{"compound": "LaPdGa3", "space_group": "I4mm, no. 107", "method": "DFT (PBEsol)", "elastic constant C33 [GPa]": 138.7, "elastic constant C44 [GPa]": 43.34, "Poisson's ratio (Hill average)": 0.314, "longitudinal speed of sound in a polycrystal [km/s]": 4.336, "transverse speed of sound in a polycrystal [km/s]": 2.256, "elastic Debye temperature [K]": 279.1}
{"compound": "SrPtZn", "space_group": "P4/nmm, no. 129", "method": "r²SCAN+rVV10", "volume [Å³/atom]": 22}
{"compound": "ZrCr2Mn", "space_group": "F-43m, no. 216", "method": "r2SCAN meta-GGA", "lowest optical phonon at the zone centre (negative if imaginary) [cm⁻¹]": 239.0}
{"compound": "Ge7C", "space_group": "Amm2, no. 38", "method": "HSE06 hybrid DFT", "calculated band gap [eV]": 0.0}
{"compound": "Pb4CdS5", "space_group": "R-3m, no. 166", "system": "at the lattice parameters of Pb4CdSe5", "method": "HSE06 hybrid DFT", "calculated band gap [eV]": 1.3}
{"compound": "Na2PbHgCl6", "space_group": "R3, no. 146", "method": "HSE06 hybrid DFT", "calculated smallest direct gap [eV]": 3.766}
{"compound": "Nb5Cu", "space_group": "P4/mmm, no. 123", "method": "TM", "density of states within about 0.2 eV of the Fermi level [states/eV per atom]": 1.040}
{"compound": "ZrSn2S3Se3", "space_group": "P3m1", "system": "on the lattice of ZrPt2S3Se3", "method": "r²SCAN+D3(BJ)", "remark": "without LO-TO splitting", "highest zone-center phonon [cm-1]": 365}
{"compound": "CdZnS2", "space_group": "R3m", "method": "HISS", "calculated smallest direct gap [eV]": 2.919}
{"compound": "RbNaSc2S4", "space_group": "P-6m2, no. 187", "method": "DFT (PBEsol)", "static dielectric constant": 15}
{"compound": "Cu3Ge", "space_group": "P63/mmc, no. 194", "method": "r2SCAN meta-GGA", "resistivity from phonons at 300 K (in the basal plane) [μΩ cm]": 8.086, "resistivity from phonons at 300 K (along c) [μΩ cm]": 6.796, "electron-phonon coupling constant λ": 0.303, "electrons' mean free path at 300 K [nm]": 13.02}
{"compound": "K3InBr4", "space_group": "I4/mmm", "method": "DFT (PBEsol)", "volume [Å³/atom]": 35}
{"compound": "BaMgLa2O5", "space_group": "Immm, no. 71", "method": "r2SCAN meta-GGA", "lattice constant a [Å]": 3.889, "lattice constant b [Å]": 6.054, "lattice constant c [Å]": 11.90, "density [g/cm³]": 6.155, "mean distance to the nearest neighbour [Å]": 2.294}
{"compound": "MgTi2Rh3", "space_group": "P4/mmm, no. 123", "method": "PET-OMat-S (machine-learned potential)", "lowest optical phonon at the zone centre (negative if imaginary) [cm⁻¹]": 94.41}
{"compound": "Nb3Ru", "space_group": "C2/m, no. 12", "method": "r2SCAN meta-GGA", "density of states within about 0.4 eV of the Fermi level [states/eV per atom]": 0.594}
{"compound": "Ge3O4", "space_group": "Pbam, no. 55", "method": "DFT (PBEsol)", "lowest optical phonon at the zone centre (negative if imaginary) [cm⁻¹]": 84.89, "mean lattice thermal conductivity at 300 K [W/(m K)]": 9.432, "mean lattice thermal conductivity at 300 K with a single isotope of each element [W/(m K)]": 9.727}
{"compound": "LaMnAs", "space_group": "P4/nmm, no. 129", "method": "rVV10", "remark": "without LO-TO splitting", "highest zone-center phonon [cm-1]": 236}
{"compound": "La3Te2S", "space_group": "P-3m1", "system": "at 2 GPa", "method": "DFT-LDA", "density of states within about 0.2 eV of the Fermi level [states/eV per atom]": 0.622}
{"compound": "LiAgCaPbBr6", "space_group": "R3, no. 146", "method": "AM05", "remark": "doubtful: it includes the strain energy of another functional's geometry", "formation energy [eV/atom]": -1.3}
{"compound": "Cu3MoN4", "space_group": "Pmn21, no. 31", "method": "DFT (PBEsol)", "remark": "without LO-TO splitting", "highest zone-center phonon [cm-1]": 775}
{"compound": "Al2ScSn", "space_group": "P4/mmm, no. 123", "method": "PET-OMat-S (machine-learned potential)", "shear modulus (Hill average) [GPa]": 29.92, "Young's modulus (Hill average) [GPa]": 78.82, "elastic constant C11 [GPa]": 110.7, "elastic constant C12 [GPa]": 56.39, "elastic constant C13 [GPa]": 55.20, "elastic constant C33 [GPa]": 94.80}
{"compound": "Ga4NPAs2", "space_group": "P-4m2, no. 115", "method": "DFT (PBEsol)", "lowest optical phonon at the zone centre (negative if imaginary) [cm⁻¹]": 66.41}
{"compound": "Fr2CsAgF6", "space_group": "Fm-3m", "method": "PET-MAD-S 1.6 (machine-learned potential)", "volume [Å³/atom]": 22}
{"compound": "PtPbBiO6", "space_group": "P312, no. 149", "system": "(0001)-plane biaxial strain: -1.2%", "method": "r2SCAN meta-GGA", "density of states within about 0.2 eV of the Fermi level [states/eV per atom]": 0.303, "energy relative to the unstrained cell [meV/atom]": 2.835, "mean in-plane stress, positive in tension [GPa]": -2.726}
{"compound": "Sc3AlO6", "space_group": "P-3m1, no. 164", "method": "DFT (PBEsol)", "volume [Å³/atom]": 12}
{"compound": "TiAs2S6", "space_group": "R3, no. 146", "system": "(0001)-plane biaxial strain: +1.5%", "method": "r²SCAN+D3(BJ)", "lowest optical phonon at the zone centre (negative if imaginary) [cm⁻¹]": 99.96}
{"compound": "MnFeAl2", "space_group": "P4/mmm, no. 123", "system": "(100)-plane biaxial strain: +1%", "method": "MACE-MPA-0 (machine-learned potential)", "energy relative to the unstrained cell [meV/atom]": 1.169, "mean in-plane stress, positive in tension [GPa]": 1.517}
{"compound": "MgNb2O6", "space_group": "Amm2, no. 38", "method": "DFT (PBEsol)", "remark": "doubtful", "electron effective mass [m_e]": 1.62}
{"compound": "Na2LiInCl6", "space_group": "R3, no. 146", "method": "r²SCAN+D3(BJ)-ATM", "electron effective mass [m_e]": 0.89}
{"compound": "AuPd", "space_group": "I41/amd, no. 141", "method": "r²SCAN+D3(BJ)-ATM", "remark": "doubtful: the average over energy may be far from the value at the Fermi level itself, and can even change the other way", "density of states within about 0.2 eV of the Fermi level [states/eV per atom]": 0.534}
{"compound": "ScMn3Pb2", "space_group": "P-3m1", "method": "PBEsol+SOC", "remark": "not the ground state; doubtful: the cell and its end members may not have kept one structure", "energy of mixing from Sc2Pb and Mn2Pb in the P63/mmc structure [meV/atom]": -86.95}
{"compound": "ZrTaAu", "space_group": "P4/nmm", "method": "r²SCAN+SOC", "volume [Å³/atom]": 19}